Computed values

HSE06 predicts that the (100) surface of Li2CaGeO4 (I-42m) (ending in 2 O over Li2CaGe, from the bulk band edges) has a VBM depth below vacuum of 8.83 eV.
HSE06 gives the trigonal B2FO4Sb(10-10) surface (P32, #145) (top layer O, then SbF, from the bulk band edges) a VBM depth below vacuum of 8.01 eV.
HSE06 gives the (100) surface of ScV3O9 (C2/c) (ending in half a plane of Sc over O, from the bulk band edges) a VBM depth below vacuum of 9.09 eV.
r²SCAN gives the tetragonal O8SnZr3(001) surface (I-42m, #121) (top layer 2 O, then ZrSn, from the bulk band edges) a VBM depth below vacuum of 7.83 eV.